Computed values

r²SCAN run on ZnO in P63mc, wurtzite structure, under a constant hydrostatic tension of 2 GPa, in tension along [0001], other stresses relaxed, stress and strain counted from the hydrostatic state finished: strain enthalpy (at 15% tensile strain) = 139.1 meV/atom, strain enthalpy (at 15.6% tensile strain) = 149.7 meV/atom, strain enthalpy (at 16.2% tensile strain) = 160.8 meV/atom, strain enthalpy (at 17.5% tensile strain) = 179.1 meV/atom
r²SCAN run on RuSi (ruthenium monosilicide) in Pm-3m, No. 221, relaxed shear on the (110) plane in the [001] direction at a fixed hydrostatic pressure of −2 GPa, stress and strain measured from equilibrium at that pressure (remark: past the first instability in r2SCAN) finished: strain enthalpy (at 14% shear strain) = 65.5 meV/atom, strain enthalpy (at 17.5% shear strain) = 101.4 meV/atom, strain enthalpy (at 21% shear strain) = 141.5 meV/atom, strain enthalpy (at 24.5% shear strain) = 183.4 meV/atom, strain enthalpy (at 28% shear strain) = 225.6 meV/atom, strain enthalpy (at 31.5% shear strain) = 267.5 meV/atom